DFT results

r2SCAN meta-GGA gives BaB2O4 (space group R3c) a minimum B–O interatomic distance of 1.32 angstrom and a minimum Ba–O interatomic distance of 2.63 angstrom.
r²SCAN+U predicts that double perovskite Ba₂MnWO₆ has a minimum W–O interatomic distance of 1.93 angstrom, a minimum Mn–O interatomic distance of 2.18 angstrom and a minimum Ba–O interatomic distance of 2.91 angstrom.